DFT results

We ran HSE06 on r²SCAN geometries on a Ga atom (bonded to 4 O; 3.14 Å from the defect) at interstitial H (charge -1; as a hydroxyl; nearest metals In at 2.6 Å, Zn at 2.7 Å, In at 2.7 Å, Ga at 3.0 Å and Ga at 3.1 Å) in amorphous InGaZnO4 of low density (4.75 g/cm³) (remark: such values missed their lab check; a learned potential made the glass; metals trap two of the electrons, and in HSE06 such forms are almost never as stable as charge +1) and found that its quadrupole coupling C_Q of ⁷¹Ga is 29.1 MHz.